* methylated amorphous SiO2 (a model of SiOCH), with 2.8 Si-CH3 and 1.4 OH per nm², carrying the product of O-H* + WF6 → O-WF5* + HF, reaction WF5* + H2 → WHF4* + HF, 1.45 nm² cell, gas at 10 Pa: transition-state theory on rev-vdW-DF2//r2SCAN+rVV10 (remark: not checked against measurements; one patch of a glass that a learned potential made; the slab may have a lower form) log10 of the site-normalized net reaction rate in s⁻¹ at 150 °C, with competing channels neglected -18.8, log10 of the site-normalized net reaction rate in s⁻¹ at 250 °C, with competing channels neglected -14.8, log10 of the site-normalized net reaction rate in s⁻¹ at 350 °C, with competing channels neglected -12.1, log10 of the site-normalized net reaction rate in s⁻¹ at 450 °C, with competing channels neglected -10.1
* supported Ir_5 cluster on bare TiC(100), most stable configuration found, no reaction with the surface: RPBE (remark: the same calculation in r2SCAN+rVV10 missed its lab check; a larger cell may hold a lower, longer shape; rests on an intact structure that is metastable against reacting with the surface) −E$_{form}$ per atom of the adsorbed cluster, relative to isolated adatoms (positive = stable) 0.91 eV, E$_{detach}$ (one atom to an isolated adatom) 1.23 eV, formation energy per metal atom (reference: bulk metal) 1.24 eV, E$_{bind}$ per atom, free-atom reference (positive = stable) 5.29 eV
* gas-phase dissociation HfCl3(acac)⁻ → HfCl2(acac)⁻ + Cl, acac: acetylacetonato: ωB97M-V//ωB97X-D3(BJ) (remark: not checked against measurements; a ground state's spin is unsure) ΔE of dissociation at 0 K 5.30 eV
* perovskite CaTiO$_3$ supercell of 8 formula units with 1 Ti replaced by Ga and another 1 by Nb, most stable configuration found, fully relaxed, P1 symmetry, pseudocubic a ≤ b ≤ c: r2SCAN+rVV10 (remark: not checked against measurements) cell parameter a 3.812 angstrom, b 3.823 angstrom, lattice constant c 3.826 angstrom, formula unit volume V$_{fu}$ 55.76 Å^3, average cation–anion–cation bond angle between linked octahedra 153.6 degrees, maximum lattice angle deviation from 90° 1.1 degrees
* monoclinic HfO2 (P21/c), Mo on Hf's site, in its lowest form at each charge: hybrid DFT (HSE06) (remark: the supercell may bias an open shell's anisotropy; not checked against measurements) hydrostatic strain-induced shift in formation energy for charge state q = -1 at ΔV/V = -1.5%, with E$_F$ at the valence band maximum 59 meV, hydrostatic strain-induced shift in formation energy for charge state q = -1 at ΔV/V = +1.5%, with E$_F$ at the valence band maximum -38 meV, formation energy at -2% (001) biaxial strain relative to the unstrained crystal, charge state -1, Fermi level at the valence band maximum 82 meV, formation energy at +2% (001) biaxial strain relative to the unstrained crystal, charge state -1, Fermi level at the valence band maximum -56 meV, ΔE^f (q = -1, E$_F$ = E$_v$, σ ∥ [100], ε = -1%) 62 meV, ΔE^f (q = -1, E$_F$ = E$_v$, σ ∥ [100], ε = +1%) -60 meV
* a-InGaZnO$_4$ slab with 6.9 surface OH per nm², reaction [C4H9S]* + HfCl4 → Cl* + [C4H9S]HfCl3 at a full inhibitor layer of butanethiol (bound by BuSH + OH* → C4H9S* + H2O; 5.2 per nm²), less one molecule per cell,, 1.16 nm² supercell: r2SCAN+rVV10 (remark: not checked against measurements; from a constrained structure, not a true saddle; one patch of a glass that a learned potential made; the products lie above the transition state; the slab has a lower form; the top may be a constrained point on the way into the layer) transition-state energy relative to the separated reactants -0.29 eV
* the 180° domain wall on (21-30) in wurtzite Ga0.685Sc0.315N, an IDB* with a kink every 2½ cells, whose step moves those kinks, one random arrangement of 216 sites: r2SCAN+rVV10 (remark: not checked against measurements) domain wall formation energy (DWE) 259 mJ/m²
* c-BN, Ru interstitial ($\mathrm{Ru_{i}}$), at the chemical-potential limit giving the lowest formation energy, Δμ(Ru) = 0 eV (elemental reference): r2SCAN with HSE06 band edges (remark: a lower state may be missing; not converged with the cell's size; not checked against measurements) formation energy at the VBM for charge state 0 19.26 eV, formation energy at the VBM for charge state -1 24.17 eV, formation energy at the VBM for charge state -2 29.59 eV
* IrH(PF$_3$)$_2$* → IrH(PF$_3$)* + PF$_3$* on Si-terminated IrSi(011) (lattice parameters b < a < c): rev-vdW-DF2 (remark: this method missed its lab check) activation barrier relative to the adsorbed reactant 1.28 eV
* monoclinic O$_2$Zr (P2$_1$/c, no. 14), F interstitial complexed with the H interstitial ($\mathrm{F_{i}}$–$\mathrm{H_{i}}$), charge-state-specific ground-state geometry: hybrid DFT (HSE06) (remark: the pair may not be bound; not checked against measurements) defect level E(0/-2) − E$_v$, hydrostatic strain with ΔV/V₀ = -1.5% 4.396 eV, defect level E(0/-2) − E$_v$, hydrostatic strain with ΔV/V₀ = +1.5% 4.392 eV, Fermi level above E$_V$ at which the stable charge state changes between 0 and -2, with +2% biaxial strain in the (001) plane 4.278 eV, thermodynamic transition level ε(0/-2) relative to the valence band maximum, uniaxial stress along [100] giving -1% strain 4.431 eV, thermodynamic transition level ε(0/-2) relative to the valence band maximum, uniaxial stress along [100] giving +1% strain 4.344 eV
* a-In–Ga–Zn–O with cation ratio In:Ga:Zn = 4:2:3, Ga atom (neighbours O at 1.82, 1.83, 1.91 and 1.99 Å; nearest metal Zn at 2.89 Å; 2.32 Å from the defect) at an O vacancy (charge +2; the missing O was bonded to 2 In, 1 Ga and 1 Zn; nearest metals In at 2.0 Å, Zn at 2.3 Å, Ga at 2.3 Å, In at 2.7 Å and In at 3.4 Å): DFT (r2SCAN) (remark: not checked against measurements; a learned potential made the glass; the structure isn't a minimum in HSE06; without the cell's charged background, about 0.2 eV higher per unit of positive charge; with the core hole its sign may differ) initial-state ΔBE(Ga 1s) vs. the Ga mean in the defect-free film 0.58 eV, initial-state Ga 1s core-level binding energy shift relative to the same atom in the defect-free structure 0.59 eV
* adsorption system BHOC(CH$_3$)(CHC(CH$_3$)(O)) on rhodium (111): RPBE//rev-vdW-DF2 (remark: the same calculation in rev-vdW-DF2 missed its lab check) formation energy relative to BH$_3$(g), H$_2$O(g), CH$_4$(g) and H$_2$(g) 4.57 eV
* Y2Ni2Sn (Immm), r2SCAN structure, axes a < b < c: r2SCAN + Boltzmann transport with a constant mean free path (remark: this method missed its lab check; a component's sign depends on the scattering that is assumed; the bands' parts of the mean Hall coefficient nearly cancel, so unequal scattering could change even its sign) ordinary Hall coefficient for B ∥ a and ω$_{cτ}$ ≪ 1 at 295 K (R$_H$ < 0 for electrons) -1.85 ×10⁻¹⁰ m³/C, normal Hall coefficient at 295 K (low field along b, negative for n-type conduction) -3.04 ×10⁻¹⁰ m³/C, initial slope dρ_H/dB of the ordinary Hall resistivity at 295 K for B ∥ c (negative if electron-like) 0.595 ×10⁻¹⁰ m³/C, ordinary Hall coefficient R$_0$ in the weak-field limit at 295 K, averaged over directions (negative for electron-like carriers) -1.43 ×10⁻¹⁰ m³/C
* third transition state in the aqueous cleavage of the Ge-O bond of Ge(OH)3-OSiH3 (a cluster model of SiGe's oxide) by HF2⁻ with NH4⁺, 3 further explicit waters, etchant at 1 mol/L, its parts already together, associative path; at this point: Ge-O breaks: ωB97M-V/SMD//B3LYP-D4 (remark: the vibrations don't confirm a saddle) WBI(Ge–O_leaving) 0.07, IAO charge on the central Ge atom 1.82 e, IAO partial charge of the leaving oxygen atom -0.91 e
* nitrogen substituting for oxygen in amorphous indium zinc oxide with In:Zn = 1:2, at an O position whose bonds to In were 2.11, 2.13, 2.26 and 2.32 Å long before the defect was created: HISS (remark: a learned potential made the glass; not checked against measurements, and a related check on crystals missed; one site in one model) reaction energy ΔE for V_O (charge 0) + ½N$_2$ → filled site (charge -1) with E$_F$ at the conduction band minimum (negative if favourable) 0.11 eV, reaction energy ΔE for V_O (charge +2) + ½N$_2$ → filled site (charge -1) with E$_F$ at the conduction band minimum (negative if favourable) -0.91 eV
* SiBr$_4$ on the Si-terminated C49-TiSi$_2$(021) surface (a < c < b): detailed balance with unit sticking on optB88-vdW//rev-vdW-DF2 (remark: the same calculation in rev-vdW-DF2 missed its lab check on binding energies) log10 k$_{des}$ (s⁻¹) at 200 °C 11.2, log10 k$_{des}$ (s⁻¹) at 300 °C 12.1, log10 k$_{des}$ (s⁻¹) at 400 °C 12.6